Simulation summary

Calculations on Mg6TeSe5 [C2/m] with HSE06 hybrid DFT yield a density of 4.330 g cm⁻³, an average nearest-neighbor distance ⟨dNN⟩ of 2.705 Å, an a-axis length of 6.798 Å, a cell parameter along the b axis of 11.78 Å, a unit-cell parameter c of 6.791 Å and a conventional unit cell angle β of 109.5 deg.
Calculations on La3ScI4Br4 [Cm] with r²SCAN+D3(BJ) yield a density of 4.925 g cm⁻³, an average nearest-neighbor distance ⟨dNN⟩ of 2.951 Å, an a-axis length of 14.34 Å, a cell parameter along the b axis of 8.396 Å, a unit-cell parameter c of 10.04 Å and a conventional unit cell angle β of 134.0 deg.
Calculations on SrNiSO₂ [Cmcm, no. 63] with r2SCAN meta-GGA yield a density of 4.615 g cm⁻³, an average nearest-neighbor distance ⟨dNN⟩ of 2.093 Å, an a-axis length of 5.755 Å, a cell parameter along the b axis of 10.61 Å, a unit-cell parameter c of 4.958 Å and a mean bond length at the O site for 2-fold coordination of 1.869 Å.
Calculations on HfTi₃Cr₂Si₄ (hafnium titanium chromium silicide) [Amm2, no. 38] with GGA-PBEsol yield a density of 6.260 g cm⁻³, an average nearest-neighbor distance ⟨dNN⟩ of 2.437 Å, an a-axis length of 3.597 Å, a cell parameter along the b axis of 8.834 Å, a unit-cell parameter c of 8.990 Å and a mean bond length at the Hf site for 15-fold coordination of 2.932 Å.
Calculations on MnSn₄TeSe₄ [I4/m, no. 87] with r2SCAN meta-GGA yield a density of 5.924 g cm⁻³, an average nearest-neighbor distance ⟨dNN⟩ of 2.806 Å, an a-axis length of 9.538 Å, a unit-cell parameter c of 5.998 Å, a mean bond length at the Te site for 6-fold coordination of 3.069 Å and a mean bond length at the Se site for 6-fold coordination of 3.005 Å.
Calculations on NaCaTa₂N₄ (sodium calcium tantalum nitride) [P2/m, no. 10] with r2SCAN meta-GGA yield a density of 8.386 g cm⁻³, an average nearest-neighbor distance ⟨dNN⟩ of 2.210 Å, a mean bond length at the Ca site for 6-fold coordination of 2.440 Å and a mean bond length at the Na site for 6-fold coordination of 2.457 Å.
With GGA-PBEsol, we obtain for Cr3MoFe2 [Amm2] a density of 8.556 g cm⁻³, an average nearest-neighbor distance ⟨dNN⟩ of 2.438 Å, an a-axis length of 2.928 Å, a cell parameter along the b axis of 3.981 Å, a unit-cell parameter c of 12.11 Å and a mean bond length at the Cr site for 8-fold coordination of 2.479 Å.
With r2SCAN meta-GGA, we obtain for intermetallic Zr₄PdPt₃In₈ [I4/mmm, no. 139] a density of 10.37 g cm⁻³, an average nearest-neighbor distance ⟨dNN⟩ of 2.895 Å, an a-axis length of 6.528 Å, a unit-cell parameter c of 14.85 Å, a mean bond length at the Pd site for 8-fold coordination of 2.825 Å and a mean bond length at the Pt site for 8-fold coordination of 2.827 Å.
Calculations on Li2Y2IBr7 [Cm] with HSE06+D3 yield a density of 3.836 g cm⁻³, an average nearest-neighbor distance ⟨dNN⟩ of 2.780 Å, an a-axis length of 13.99 Å, a cell parameter along the b axis of 8.195 Å, a unit-cell parameter c of 8.167 Å and a conventional unit cell angle β of 125.7 deg.
Calculations on Ba₄La₄Sb₃As [Amm2, no. 38] with r2SCAN meta-GGA yield a density of 5.710 g cm⁻³, an average nearest-neighbor distance ⟨dNN⟩ of 3.396 Å, an a-axis length of 7.009 Å, a cell parameter along the b axis of 7.015 Å, a unit-cell parameter c of 18.28 Å and a mean bond length at the Sb site for 9-fold coordination of 3.535 Å.
Calculations on Fe5AgPt3Ni [Pmm2] with GGA-PBEsol yield a density of 13.07 g cm⁻³, an average nearest-neighbor distance ⟨dNN⟩ of 2.549 Å, an a-axis length of 2.663 Å, a cell parameter along the b axis of 3.712 Å, a unit-cell parameter c of 13.25 Å and a mean bond length at the Pt site for 12-fold coordination of 2.645 Å.
With HSE06 hybrid DFT, we obtain for LiFeHfTiO6 [R3] a density of 5.988 g cm⁻³, an average nearest-neighbor distance ⟨dNN⟩ of 1.941 Å, an a-axis length of 5.171 Å, a unit-cell parameter c of 13.84 Å, a mean bond length at the Ti site for 3-fold coordination of 1.852 Å and a mean bond length at the Hf site for 3-fold coordination of 2.022 Å.
With r2SCAN meta-GGA, we obtain for Sr₂MgBiP (strontium magnesium bismuth phosphide) [Cmc2₁, no. 36] a density of 4.664 g cm⁻³, an average nearest-neighbor distance ⟨dNN⟩ of 2.866 Å, an a-axis length of 4.534 Å, a cell parameter along the b axis of 16.96 Å, a unit-cell parameter c of 8.139 Å and a mean bond length at the Bi site for 2-fold coordination of 3.055 Å.
With r2SCAN meta-GGA, we obtain for Mn₃Fe₃Co₅Si₅ (manganese iron cobalt silicide) [R3m, no. 160] a density of 7.456 g cm⁻³, an average nearest-neighbor distance ⟨dNN⟩ of 2.381 Å, an a-axis length of 7.842 Å, a unit-cell parameter c of 9.629 Å and a mean bond length at the Co site for 14-fold coordination of 2.563 Å.
Calculations on La2ZnCd2Ga2 [Cm] with r2SCAN meta-GGA yield a density of 7.105 g cm⁻³, an average nearest-neighbor distance ⟨dNN⟩ of 2.844 Å, an a-axis length of 10.98 Å, a cell parameter along the b axis of 4.629 Å, a unit-cell parameter c of 6.908 Å and a conventional unit cell angle β of 109.6 deg.
With HSE06+D3, we obtain for BiSb₃Se₂Te₄ [Pm, no. 6] a density of 6.663 g cm⁻³, an average nearest-neighbor distance ⟨dNN⟩ of 2.950 Å, an a-axis length of 7.294 Å, a cell parameter along the b axis of 4.200 Å, a unit-cell parameter c of 10.40 Å and a conventional unit cell angle β of 103.6 deg.
With r2SCAN meta-GGA, we obtain for SrCaRuCuZn₆ [Cm, no. 8] a density of 5.669 g cm⁻³, an average nearest-neighbor distance ⟨dNN⟩ of 2.532 Å, an a-axis length of 10.97 Å, a cell parameter along the b axis of 6.366 Å, a unit-cell parameter c of 6.796 Å and a conventional unit cell angle β of 122.3 deg.
With r2SCAN meta-GGA, we obtain for Hf₂N₂Se [P3̄m1, no. 164] a density of 10.29 g cm⁻³, an average nearest-neighbor distance ⟨dNN⟩ of 2.283 Å and a mean bond length at the Hf site for 4-fold coordination of 2.136 Å.
With GGA-PBEsol, we obtain for intermetallic Ir₃Fe₃Ni [Cmcm, no. 63] (remark: not the ground state) a density of 15.53 g cm⁻³, an average nearest-neighbor distance ⟨dNN⟩ of 2.513 Å, an a-axis length of 3.755 Å, a cell parameter along the b axis of 24.37 Å, a unit-cell parameter c of 3.754 Å and a mean bond length at the Ni site for 12-fold coordination of 2.566 Å.
Calculations on intermetallic Fe₃Ru₅Co₂Ni₄ [Amm2, no. 38] with r2SCAN meta-GGA yield a density of 10.07 g cm⁻³, an average nearest-neighbor distance ⟨dNN⟩ of 2.515 Å, an a-axis length of 3.571 Å, a cell parameter along the b axis of 3.686 Å, a unit-cell parameter c of 25.69 Å and a mean bond length at the Fe site for 8-fold coordination of 2.567 Å.
With r2SCAN meta-GGA, we obtain for Rh₂PdPtO₄ (rhodium palladium platinum oxide) [P2/m, no. 10] a density of 9.880 g cm⁻³, an average nearest-neighbor distance ⟨dNN⟩ of 2.006 Å, a mean bond length at the Pd site for 2-fold coordination of 2.003 Å and a mean bond length at the Pt site for 2-fold coordination of 1.995 Å.
Calculations on Sc₆Co₃As₂P [C2, no. 5] with r2SCAN meta-GGA yield a density of 5.098 g cm⁻³, an average nearest-neighbor distance ⟨dNN⟩ of 2.545 Å, an a-axis length of 8.485 Å, a cell parameter along the b axis of 9.856 Å, a unit-cell parameter c of 5.266 Å and a conventional unit cell angle β of 111.9 deg.
Calculations on intermetallic TaAg [Pm3̄m, no. 221] with r2SCAN meta-GGA yield a density of 13.61 g cm⁻³, an average nearest-neighbor distance ⟨dNN⟩ of 2.839 Å, a mean bond length at the Ta site for 8-fold coordination of 2.839 Å and a mean bond length at the Ag site for 8-fold coordination of 2.839 Å.
Calculations on intermetallic Ir₈AgPtCu₂ [Imm2, no. 44] with r2SCAN meta-GGA yield a density of 19.21 g cm⁻³, an average nearest-neighbor distance ⟨dNN⟩ of 2.662 Å, an a-axis length of 8.076 Å, a cell parameter along the b axis of 8.952 Å, a unit-cell parameter c of 4.705 Å and a mean bond length at the Ag site for 12-fold coordination of 2.735 Å.